Simulation summary

Ag2CuIn (P4/mmm, tetragonal) by GGA-PBEsol (remark: without LO-TO splitting) => top zone-centre optical mode 177 cm-1